DFT results

r²SCAN+rVV10 with HSE06 band edges run on orthorhombic Sb2Se3, Zn substitutional on Sb, on the 4c site with 6 Se neighbours at a mean 2.95 Å (remark: this method missed its lab check) finished: (+/-) level relative to the valence band maximum = 0.35 eV, (+/-) level's depth below the conduction band minimum = 1.06 eV
DD-RSH-CAM run on Si2ON2 in Cmc21, Ge on Si's site (remark: the host's gap may be too wide) finished: (0/2-) level relative to the valence band maximum = 6.57 eV, (0/2-) level's depth below the conduction band minimum = 1.54 eV
HSE06 run on B1 MgO, B substitutional on Mg next to a H interstitial defect, in its lowest form at each charge (remark: not checked against measurements) finished: (2+/0) level relative to the valence band maximum = 3.32 eV, pressure coefficient of ε(+2/0) − E_V = -8 meV/GPa, rate of change with pressure of E_C − E_T for the (+2/0) level = 72 meV/GPa
dielectric-dependent range-separated hybrid r²SCAN run on Cl at the Se site of a free-standing 2H-phase Janus WSSe monolayer (remark: such values missed their lab check) finished: (+/0) level relative to the valence band maximum = 1.66 eV, (+/0) level's depth below the conduction band minimum = 1.11 eV, absolute (+1/0) transition level (vacuum level = 0) = -4.46 eV, (0/-) level relative to the valence band maximum = 2.48 eV, (0/-) level's depth below the conduction band minimum = 0.29 eV, absolute (0/-1) transition level (vacuum level = 0) = -3.64 eV
rev-vdW-DF2 run on substitutional Ni on the Se site in freestanding 1T-PtSe2 monolayer (remark: such values missed their lab check) finished: (+/0) level relative to the valence band maximum = -0.26 eV, (+/0) level's depth below the conduction band minimum = 1.57 eV, absolute (+1/0) transition level (vacuum level = 0) = -6.13 eV, (0/-) level relative to the valence band maximum = 1.60 eV, (0/-) level's depth below the conduction band minimum = -0.30 eV, absolute (0/-1) transition level (vacuum level = 0) = -4.26 eV
r²SCAN+rVV10 with spin–orbit coupling run on Pb_S in free-standing monolayer 2H-WS2 (remark: such values missed their lab check) finished: (2+/+) level relative to the valence band maximum = -0.93 eV, (2+/+) level's depth below the conduction band minimum = 2.64 eV, absolute (+2/+1) transition level (vacuum level = 0) = -6.65 eV, (+/0) level relative to the valence band maximum = 0.08 eV, (+/0) level's depth below the conduction band minimum = 1.63 eV, absolute (+1/0) transition level (vacuum level = 0) = -5.64 eV
r²SCAN+rVV10 with HSE06 band edges run on 1T-HfS2 in P-3m1, interstitial Ta (remark: a lower state may be missing; not converged with the cell's size; spin-orbit coupling matters here, and is left out; less sure for a partly filled d or f shell; an unsure finite-size correction; a charge may not be stable) finished: (5+/4+) level relative to the valence band maximum = 0.40 eV, (5+/4+) level's depth below the conduction band minimum = 1.46 eV
HSE06 run on tetragonal HfO2, Al substitutional on Hf (remark: the host's gap may be too narrow; not checked against measurements) finished: (+/-) level relative to the valence band maximum = 1.51 eV, (+/-) level's depth below the conduction band minimum = 4.81 eV
HSE06 run on α-Al2O3 in R-3c, Rh on Al's site, net spin 1 μB at charge -1 and 2 μB at charge -2 finished: (-/2-) level relative to the valence band maximum = 6.17 eV, (-/2-) level's depth below the conduction band minimum = 1.94 eV
r2SCAN run on interstitial O in amorphous In-Ga-Zn-O with an In:Ga:Zn atomic ratio of 3:1:1, at a site where it rests at charge 0 as a peroxide ion, with O bonded to In at 2.23 Å, In at 2.26 Å, and O bonded to In at 2.08 Å, Ga at 2.14 Å (remark: a learned potential made the glass; not checked against measurements, and a related check on crystals missed; one site in one model) finished: (0/2-) level relative to the valence band maximum = 1.23 eV
r²SCAN+rVV10 run on Re_W in free-standing monolayer 2H-WSe2 under 2% biaxial tensile strain (remark: such values missed their lab check) finished: (+/0) level relative to the valence band maximum = 0.91 eV, (+/0) level's depth below the conduction band minimum = 0.54 eV, absolute (+1/0) transition level (vacuum level = 0) = -4.53 eV, (0/-) level relative to the valence band maximum = 1.70 eV, (0/-) level's depth below the conduction band minimum = -0.25 eV, absolute (0/-1) transition level (vacuum level = 0) = -3.74 eV
r2SCAN run on β-Si3N4, Si-on-N antisite defect next to a H interstitial defect, in its lowest form at each charge (remark: the pair may not be bound; not checked against measurements) finished: (0/2-) level relative to the valence band maximum = 3.86 eV, pressure coefficient of ε(0/-2) − E_V = -9 meV/GPa, rate of change with pressure of E_C − E_T for the (0/-2) level = 23 meV/GPa
HSE06 run on cubic diamond (C), substitutional Sn atom (remark: not converged with the cell's size; the host's gap may be too narrow) finished: (+/0) level relative to the valence band maximum = 0.19 eV, (+/0) level's depth below the conduction band minimum = 5.11 eV
DD-r²SCAN run on ZnGaInO4 in P2/m, Al substitutional on Ga next to an O vacancy, with its cations ordered, on the O site with 2 Ga + 2 Zn neighbours at a mean 1.99 Å, net spin 1 μB at charge +1 and 0 μB at charge 0, in a metastable form at charge +1 (remark: one charge is never the lowest (negative U); the pair isn't bound at some charges) finished: (+/0) level relative to the valence band maximum = 2.86 eV, (+/0) level's depth below the conduction band minimum = 1.22 eV
HSE06 run on hexagonal La2O3, Zn substitutional on La, net spin 1 μB at charge -2 and 0 μB at charge -3 (remark: one charge is never the lowest (negative U)) finished: (2-/3-) level relative to the valence band maximum = 4.22 eV, (2-/3-) level's depth below the conduction band minimum = 1.01 eV
HSE06 run on m-ZrO2, S substitutional on O, on the 4e site with 3 Zr + 1 O neighbours at a mean 2.21 Å (remark: the host's gap may be too narrow) finished: (4+/2+) level relative to the valence band maximum = 1.62 eV, (4+/2+) level's depth below the conduction band minimum = 3.65 eV, (2+/0) level relative to the valence band maximum = 2.19 eV, (2+/0) level's depth below the conduction band minimum = 3.08 eV
r²SCAN+rVV10 with spin–orbit coupling run on Te adatom on free-standing monolayer 2H-MoS2 (remark: such values missed their lab check) finished: (+/0) level relative to the valence band maximum = -0.12 eV, (+/0) level's depth below the conduction band minimum = 1.85 eV, absolute (+1/0) transition level (vacuum level = 0) = -6.25 eV, (0/-) level relative to the valence band maximum = 2.19 eV, (0/-) level's depth below the conduction band minimum = -0.46 eV, absolute (0/-1) transition level (vacuum level = 0) = -3.94 eV
HSE06 + a hydrogenic model with r²SCAN's band mass run on cubic In2O3, Au interstitial defect (remark: a lower state may be missing; spin-orbit coupling matters here, and is left out; less sure for a partly filled d or f shell; the host's gap may be too narrow; this method missed its lab check) finished: (+/0) level relative to the valence band maximum = 2.58 eV, (+/0) level's depth below the conduction band minimum = 0.03 eV
r²SCAN+rVV10 run on In on Sn's site in free-standing monolayer SnO (remark: the carrier is lower when delocalised; an unsure charge correction; such values missed their lab check) finished: (-/2-) level relative to the valence band maximum = 4.13 eV, (-/2-) level's depth below the conduction band minimum = -0.72 eV, absolute (-1/-2) transition level (vacuum level = 0) = -1.72 eV
HSE06 run on wurtzite GaN in P6_3mc, native N interstitial, net spin 1 μB at charge +2 and 2 μB at charge +1 finished: (2+/+) level relative to the valence band maximum = 0.34 eV, (2+/+) level's depth below the conduction band minimum = 2.87 eV
DD-RSH-CAM run on ordered Ga0.125Al0.875N in Cm, B substitutional on Ga, an ordered alloy finished: (2+/0) level relative to the valence band maximum = 0.48 eV, (2+/0) level's depth below the conduction band minimum = 5.51 eV
HISS run on low quartz (SiO2), Na interstitial defect, net spin 0 μB at charge +1 and 1 μB at charge 0 (remark: one charge is never the lowest (negative U); this method missed its lab check) finished: (+/0) level relative to the valence band maximum = 8.30 eV, (+/0) level's depth below the conduction band minimum = 0.67 eV
dielectric-dependent range-separated hybrid r²SCAN run on Co adsorbed on free-standing single-layer h-BN (remark: such values missed their lab check) finished: (+/0) level relative to the valence band maximum = 3.06 eV, absolute (+1/0) transition level (vacuum level = 0) = -4.78 eV, (0/-) level relative to the valence band maximum = 6.29 eV, absolute (0/-1) transition level (vacuum level = 0) = -1.56 eV
DD-RSH-CAM + a hydrogenic model with r²SCAN's band mass run on alpha-Ge, Al interstitial defect (remark: an unsure finite-size correction; a lower state may be missing; spin-orbit coupling matters here, and is left out; too shallow, from the light mass at Γ; this method missed its lab check) finished: (+/0) level relative to the valence band maximum = 0.71 eV, (+/0) level's depth below the conduction band minimum = 0.00 eV
HISS run on 4H-SiC in P63mc, vacancy of C next to a vacancy of C, on the hexagonal site of C and the quasi-cubic site of C, net spin 1 μB at charge +3 and 0 μB at charge +2 (remark: the pair isn't bound at some charges; this method missed its lab check) finished: (3+/2+) level relative to the valence band maximum = 0.73 eV, (3+/2+) level's depth below the conduction band minimum = 2.95 eV
dielectric-dependent range-separated hybrid r²SCAN run on SH at an selenium site in freestanding monolayer 2H-MoSe2 (remark: such values missed their lab check) finished: (+/0) level relative to the valence band maximum = 1.47 eV, (+/0) level's depth below the conduction band minimum = 0.96 eV, absolute (+1/0) transition level (vacuum level = 0) = -4.51 eV, (0/-) level relative to the valence band maximum = 2.30 eV, (0/-) level's depth below the conduction band minimum = 0.14 eV, absolute (0/-1) transition level (vacuum level = 0) = -3.69 eV
DD-RSH-CAM run on ordered Hf0.5Zr0.5O2 in Cmmm, Er substitutional on Zr (remark: a lower state may be missing; the carriers may be the host's own; a charge may not be stable; this method missed its lab check; 4f levels left out) finished: (+/0) level relative to the valence band maximum = 0.82 eV, (+/0) level's depth below the conduction band minimum = 5.63 eV
r²SCAN+rVV10 on r²SCAN geometries run on Ru interstitial in a-Ta2O5, mean over cells' lowest sites (remark: not checked against measurements; a learned potential made the glass; charge or spin leaves the guest in some cells) finished: (0/-) level relative to the valence band maximum = 3.60 eV
r2SCAN run on beta-Ga2O3 in C2/m, interstitial Ga, in its lowest form at each charge (remark: not checked against measurements) finished: (3+/+) level relative to the valence band maximum = 2.64 eV, pressure coefficient of ε(+3/+1) − E_V = 11 meV/GPa, rate of change with pressure of E_C − E_T for the (+3/+1) level = 34 meV/GPa
HSE06 run on single-atom Se adsorbate on free-standing puckered SnSe monolayer (remark: the carrier is lower when delocalised; one charge is never the lowest in HSE06 (negative U); such values missed their lab check) finished: (2+/+) level relative to the valence band maximum = 0.04 eV, (2+/+) level's depth below the conduction band minimum = 1.56 eV, absolute (+2/+1) transition level (vacuum level = 0) = -4.73 eV, (+/0) level relative to the valence band maximum = -0.18 eV, (+/0) level's depth below the conduction band minimum = 1.78 eV, absolute (+1/0) transition level (vacuum level = 0) = -4.95 eV
r²SCAN+rVV10 with spin–orbit coupling run on Ga-site Se in free-standing GaSe single layer (remark: such values missed their lab check) finished: (+/0) level relative to the valence band maximum = 0.13 eV, (+/0) level's depth below the conduction band minimum = 2.44 eV, absolute (+1/0) transition level (vacuum level = 0) = -5.93 eV, (0/-) level relative to the valence band maximum = 0.96 eV, (0/-) level's depth below the conduction band minimum = 1.61 eV, absolute (0/-1) transition level (vacuum level = 0) = -5.10 eV
rev-vdW-DF2 run on O2 on Se's site in free-standing monolayer InSe (remark: such values missed their lab check) finished: (0/2-) level relative to the valence band maximum = 2.06 eV, (0/2-) level's depth below the conduction band minimum = -0.60 eV, absolute (0/-2) transition level (vacuum level = 0) = -4.10 eV